DFT results

PET-OMat-S (machine-learned potential) predicts that ZnAg₂SiTe₃S in P1, #1 has a compression modulus of 43 GPa. MACE-MPA-0 (machine-learned potential) gives InSnSb in P6₃mc, #186 a compression modulus of 27 GPa. MACE-MPA-0 (machine-learned potential) gives HfRhGa in P6̄2m, #189 a compression modulus of 156 GPa. HISS gives CaNb2In4 in I4/mmm a compression modulus of 98 GPa.